1. InGaZnO4 (R3m) with Ge on 4% of the Ga sites (4.9×10²⁰ cm⁻³), crystal with Ga and Zn in separate layers, periodic array of neutral dopants, at the undoped r2SCAN lattice, no spin-orbit coupling: r2SCAN meta-GGA (remark: not checked against measurements) electron Fermi energy (E_F − E_c) from the unperturbed host band structure at the same carrier concentration 0.788 eV, N(E_F) of the undoped host with rigid bands filled to the same electron concentration 1.1e+21 per eV per cm³
2. Zn₂SnO₄ (P₄₁₂₂) with Cl replacing 6.25% of the O atoms, i.e. 3.1×10²¹ Cl atoms per cm³, periodic array of neutral dopants, site beside 3 Zn and 1 Sn, at the undoped r2SCAN lattice, no spin-orbit coupling: LAK on r²SCAN geometries (remark: not checked against measurements) electron Fermi energy (E_F − E_c) from the unperturbed host band structure at the same carrier concentration 1.902 eV, N(E_F) of the undoped host with rigid bands filled to the same electron concentration 3.5e+21 per eV per cm³
3. SnO₂ (P42/mnm) heavily doped with I to 1.1×10²¹ cm⁻³ (2.08% substitution of O), neutral dopant array, unrelaxed cell (undoped r2SCAN lattice), site symmetry m, SOC off: TASK on r²SCAN geometries (remark: not checked against measurements; another form is close in energy, and other methods may prefer it) electron Fermi energy (E_F − E_c) from the unperturbed host band structure at the same carrier concentration 1.210 eV, N(E_F) of the undoped host with rigid bands filled to the same electron concentration 1.8e+21 per eV per cm³
4. Te-substituted BP (F-43m, P-site dopant fraction 6.25%, dopant concentration 2.7×10²¹ cm⁻³), neutral dopants in a periodic supercell, undoped r2SCAN lattice parameters, without SOC: r2SCAN meta-GGA (remark: not checked against measurements) E_F − E_CBM of the pure host at equal electron concentration with a homogeneous compensating background charge 0.469 eV
5. ZnTe (F-43m) with Al on 1.56% of the Zn sites (2.8×10²⁰ cm⁻³), periodic array of neutral dopants, at the undoped r2SCAN+rVV10 lattice, no spin-orbit coupling: LAK on r²SCAN geometries (remark: not checked against measurements; the sampled k-points may miss some valleys) E_F − E_CBM of the pure host at equal electron concentration with a homogeneous compensating background charge 0.395 eV
6. AlP (F-43m) with S on 6.25% of the P sites (1.5×10²¹ cm⁻³), periodic array of neutral dopants, at the undoped r2SCAN lattice, no spin-orbit coupling: r2SCAN meta-GGA (remark: not checked against measurements) electron Fermi energy (E_F − E_c) from the unperturbed host band structure at the same carrier concentration 0.517 eV, N(E_F) of the undoped host with rigid bands filled to the same electron concentration 5.4e+21 per eV per cm³
7. In-site-doped InSb (F-43m) with 9.0×10²⁰ Si atoms per cm³ (6.25% of that sublattice), periodic impurity array (q = 0), undoped r2SCAN+rVV10 latt. params., w/o SOC: r2SCAN meta-GGA (remark: not checked against measurements) electron Fermi energy (E_F − E_c) from the unperturbed host band structure at the same carrier concentration 1.082 eV, N(E_F) of the undoped host with rigid bands filled to the same electron concentration 4.1e+21 per eV per cm³
8. Zn-site-doped ZnSe (F-43m) with 6.9×10²⁰ Al atoms per cm³ (3.12% of that sublattice), neutral dopants in a periodic supercell, undoped r2SCAN lattice parameters, without SOC: TASK on r²SCAN geometries (remark: not checked against measurements) electron Fermi energy (E_F − E_c) from the unperturbed host band structure at the same carrier concentration 1.035 eV, N(E_F) of the undoped host with rigid bands filled to the same electron concentration 2.1e+21 per eV per cm³
9. α-Ga₂O₃:Zr (R-3c) with Zr_Ga on 6.25% of Ga sites, 2.6×10²¹ cm⁻³, neutral dopants in a periodic supercell, undoped r2SCAN lattice parameters, without SOC: HSE06 on r²SCAN geometries (remark: not checked against measurements; the Fermi level is uncertain) Fermi level position above the CBM 1.737 eV
10. InAs (F-43m) with Zr on 3.12% of the In sites (5.6×10²⁰ cm⁻³), periodic array of neutral dopants, at the undoped r2SCAN+rVV10 lattice, site symmetry 222, no spin-orbit coupling: r2SCAN meta-GGA (remark: not checked against measurements; another form is close in energy, and other methods may prefer it; dopant states pin the Fermi level, so the carrier count is an estimate) electron Fermi energy (E_F − E_c) from the unperturbed host band structure at the same carrier concentration 0.906 eV, N(E_F) of the undoped host with rigid bands filled to the same electron concentration 3.1e+20 per eV per cm³
11. wurtzite CdS (P63mc) with I on 6.25% of the S sites (1.2×10²¹ cm⁻³), periodic array of neutral dopants, at the undoped r2SCAN+rVV10 lattice, no spin-orbit coupling: LAK on r²SCAN geometries (remark: not checked against measurements) Fermi level position above the CBM 1.249 eV
12. 2H-WSe₂ (space group P63/mmc) with Cl replacing 2.08% of the Se atoms (6.7×10²⁰ cm⁻³), non-SOC calculation, bulk layered phase, ordered array of charge-neutral dopants, undoped lattice constants from r2SCAN+rVV10: LAK on r²SCAN+rVV10 geometries (remark: not checked against measurements; the sampled k-points may miss some valleys) E_F − E_CBM of the pure host at equal electron concentration with a homogeneous compensating background charge 0.161 eV
13. Cl-doped anatase TiO₂ (I41/amd) with 1.56% of the O sites substituted (9.1×10²⁰ cm⁻³), neutral dopant array, unrelaxed cell (undoped r2SCAN lattice), site symmetry m, SOC off: r2SCAN meta-GGA (remark: not checked against measurements; another form is close in energy, and other methods may prefer it) Fermi level position above the CBM 0.299 eV
14. rutile GeO₂ (P42/mnm) with F/(F+O) = 3.12% (2.2×10²¹ cm⁻³), neutral dopants in a periodic supercell, undoped r2SCAN lattice parameters, without SOC: r2SCAN meta-GGA (remark: not checked against measurements) Fermi level position above the CBM 1.540 eV
15. Zn₂SnO₄ (P₄₁₂₂) with Ti replacing 12.5% of the Zn atoms, i.e. 3.1×10²¹ Ti atoms per cm³, r2SCAN cell dimensions of the dopant-free crystal, periodic neutral dopants on 6-coordinate sites with O ligands, spin-orbit effects excluded: HSE06 on r²SCAN geometries (remark: not checked against measurements) electron Fermi energy (E_F − E_c) from the unperturbed host band structure at the same carrier concentration 1.938 eV, N(E_F) of the undoped host with rigid bands filled to the same electron concentration 3.4e+21 per eV per cm³
16. Se-doped InAlP₂ (P4̅m2), 3.12% Se_P, 6.8×10²⁰ cm⁻³, ordered alloy, periodic dopants in charge state q = 0, undoped lattice parameters from r2SCAN, w/o SOC: r2SCAN meta-GGA (remark: not checked against measurements; the sampled k-points may miss some valleys) Fermi level position above the CBM 0.256 eV
17. AlSb (F-43m) with Te on 3.12% of the Sb sites (5.4×10²⁰ cm⁻³), periodic array of neutral dopants, at the undoped r2SCAN+rVV10 lattice, no spin-orbit coupling: TASK on r²SCAN geometries (remark: not checked against measurements) electron Fermi energy (E_F − E_c) from the unperturbed host band structure at the same carrier concentration 0.186 eV, N(E_F) of the undoped host with rigid bands filled to the same electron concentration 4.4e+21 per eV per cm³
18. MgZnO₂ in space group Pmc2₁ doped to 1.3×10²¹ cm⁻³ with F on the O sublattice (3.12% of sites), ordered alloy, periodic array of neutral dopants, site beside 2 Mg and 2 Zn, at the undoped r2SCAN lattice, site symmetry m, no spin-orbit coupling: TASK on r²SCAN geometries (remark: not checked against measurements; another form is close in energy, and other methods may prefer it) Fermi level position above the CBM 0.996 eV
19. In_Zn-doped MgZnO₂ (Pmc2_1, 3.12% of Zn sites, 6.6×10^20 cm^-3), ordered alloy, periodic dopants in charge state q = 0, undoped lattice parameters from r2SCAN, w/o SOC: TASK on r²SCAN geometries (remark: not checked against measurements) E_F − E_CBM of the pure host at equal electron concentration with a homogeneous compensating background charge 0.691 eV